{"formula": "single Zn_Si defect in the first atomic layer of Ni/Si-terminated NiSi(111)", "case": "axes b < a < c", "xc": "RPBE on rescaled rev-vdW-DF2 geometries", "remark": "the same calculation in rev-vdW-DF2 missed its lab check on pure metals", "E_sub (Zn replacing Si, solid Zn and Si as references) [eV]": 0.13, "segregation energy relative to the equivalent site 4.9 Å below the surface (negative if this site is favored) [eV]": -0.50}
{"formula": "substitutional F atom in the top layer of Mo(110)", "case": "F relaxes off the site", "xc": "rev-vdW-DF2", "remark": "this method missed its lab check on pure metals; metastable, as the impurity lies lower away from the site", "substitution energy of F for Mo (F referenced to gas-phase HF minus ½ H2, Mo to solid Mo) [eV]": -0.19, "segregation energy relative to the equivalent site 4.4 Å below the surface (negative if this site is favored) [eV]": -3.86}
{"formula": "nitrogen replacing one molybdenum atom 4.6 Å below the tetragonal MoSi2(110) surface terminated by molybdenum and silicon", "case": "N relaxes off the site", "xc": "BEEF-vdW on rescaled rev-vdW-DF2 geometries", "remark": "the same calculation in rev-vdW-DF2 missed its lab check on pure metals", "E_subst for N replacing Mo, with μ(N) = E(NH3, gas) − (3/2)E(H2, gas) and μ(Mo) = E(solid Mo) per atom [eV]": 5.30}
{"formula": "N_Si in TaSi2(10-12) (Si-terminated, top-plane site)", "case": "N relaxes off the site", "xc": "rev-vdW-DF2", "remark": "this method missed its lab check on pure metals", "E_subst for N replacing Si, with μ(N) = E(NH3, gas) − (3/2)E(H2, gas) and μ(Si) = E(solid Si) per atom [eV]": 1.20, "segregation energy relative to the equivalent site 4.2 Å below the surface (negative if this site is favored) [eV]": -1.71}
{"formula": "single Ti dopant replacing a host atom 1.8 Å under the Cu(100) surface", "xc": "RPBE on rescaled rev-vdW-DF2 geometries", "remark": "the same calculation in rev-vdW-DF2 missed its lab check on pure metals", "E_sub (Ti replacing Cu, solid Ti and Cu as references) [eV]": 0.03, "segregation energy relative to the equivalent site 5.4 Å below the surface (negative if this site is favored) [eV]": -0.09}
{"formula": "substitutional Hf atom in the top layer of Ti(0001)", "xc": "BEEF-vdW on rescaled rev-vdW-DF2 geometries", "remark": "the same calculation in rev-vdW-DF2 missed its lab check on pure metals; magnetic, but relaxed without spin", "E_sub (Hf replacing Ti, solid Hf and Ti as references) [eV]": 0.05}
{"formula": "Li substituted at the Ta position in non-crystalline Ta2N", "case": "mean over sites", "xc": "PBEsol on r2SCAN geometries", "remark": "not checked against measurements; a learned potential made the glass", "formation energy of the substitutional atom, bulk Li and Ta references [eV]": 0.55}
{"formula": "single Cu dopant replacing a host atom 4.6 Å under the Ru(10-10) surface", "xc": "r2SCAN+rVV10 on rescaled rev-vdW-DF2 geometries", "remark": "the same calculation in rev-vdW-DF2 missed its lab check on pure metals", "E_sub (Cu replacing Ru, solid Cu and Ru as references) [eV]": 0.85}
{"formula": "substitutional H at the Ni site 4.2 Å below the Al/Ni-terminated NiAl(110) surface", "case": "H sits at the side of the vacancy, whose formation is included", "xc": "BEEF-vdW on rescaled rev-vdW-DF2 geometries", "remark": "the same calculation in rev-vdW-DF2 missed its lab check on pure metals", "substitution energy (H taken from gaseous ½ H2, Ni returned to ferromagnetic solid Ni) [eV]": 1.72}
{"formula": "stepped Rh(211) with one top-plane Rh atom replaced by Ni", "xc": "rev-vdW-DF2", "remark": "this method missed its lab check on pure metals", "E_sub (Ni replacing Rh, vs. solid Rh and FM solid Ni) [eV]": -0.14, "segregation energy relative to the equivalent site 4.5 Å below the surface (negative if this site is favored) [eV]": -0.36}
{"formula": "I in place of one Ti atom 4.5 Å below the Si-terminated C49-TiSi2(021) surface", "case": "axes a < c < b, I relaxes off the site", "xc": "rev-vdW-DF2", "remark": "this method missed its lab check on pure metals; the real surface would probably be partly covered by its own adatoms; a host atom moved far off its site; metastable, as a structure with a displaced host atom lies over 1 eV lower", "substitution energy of I for Ti (I referenced to gas-phase HI minus ½ H2, Ti to solid Ti) [eV]": 6.21}
{"formula": "I in place of one Ir atom 2.3 Å below the Al/Ir-terminated IrAl(110) surface", "xc": "rev-vdW-DF2", "remark": "this method missed its lab check on pure metals", "substitution energy of I for Ir (I referenced to gas-phase HI minus ½ H2, Ir to solid Ir) [eV]": 5.19, "segregation energy relative to the equivalent site 4.4 Å below the surface (negative if this site is favored) [eV]": -1.51}